Simulation summary

| formula | space group | case | functional | remark | result |
|---|---|---|---|---|---|
| NiAs-type CrSb | P63/mmc | (11-20) surface, 8.0 Å film | DFT-r2SCAN | - | DOS within ~0.4 eV of E<sub>F</sub> 0.498 states/eV per atom; spin polarization around the Fermi energy 45.93 %; maximum site-projected spin moment 3.628 μB |
| MoTe<sub>4</sub>Ti | P-6m2, #187 | - | DFT-PBE | - | DOS within ~0.4 eV of E<sub>F</sub> 0.425 states/eV per atom |
| tetragonal As<sub>2</sub>BaFe<sub>2</sub> | I4/mmm, #139 | - | DFT-PBE | doubtful | DOS within ~0.4 eV of E<sub>F</sub> 0.795 states/eV per atom |
| Al<sub>4</sub>Ti | Immm, #71 | neutral Al<sub>Ti</sub>, 35 atoms per supercell | DFT-PBE | - | DOS within ~0.4 eV of E<sub>F</sub> 0.608 states/eV per atom |
| CaO<sub>4</sub>Pd<sub>3</sub> | Pm-3n, #223 | - | DFT-PBEsol | - | DOS within ~0.4 eV of E<sub>F</sub> 0.185 states/eV per atom |
| Hf<sub>2</sub>NbS<sub>2</sub>Te<sub>4</sub> | P3m1, #156 | - | DFT (LDA) | - | DOS within ~0.4 eV of E<sub>F</sub> 0.457 states/eV per atom |
| Hf2Ti5N7 | C2/m | C substituting for N (site 4 of 4), 7.14% C | DFT-PBE | - | DOS within ~0.4 eV of E<sub>F</sub> 0.380 states/eV per atom |
| CNTiZr | P4mm, #99 | vanadium-for-zirconium substitution (next to 5 C and 1 N), x_V = 25% | WC | - | DOS within ~0.4 eV of E<sub>F</sub> 0.329 states/eV per atom |